Simulation summary

crystal  case  functional  remark  transition level above valence band of amorphous In2O3 (+1/-1) [eV]  transition level below conduction band of amorphous In2O3 (+1/-1) [eV]  transition level above valence band of amorphous HfO2 (+1/-1) [eV]  transition level below conduction band of amorphous HfO2 (+1/-1) [eV]
substitutional In on an Hf site near the amorphous HfO2/amorphous In2O3 interface  1.3 Å into the amorphous HfO2 from interface 1, at a site bonded to 6 O  HSE06  one site in one model; involves a charge at which the stack's own anions bond to each other; not converged with the cell's size; this method missed its lab check  1.60  0.44  1.89  3.67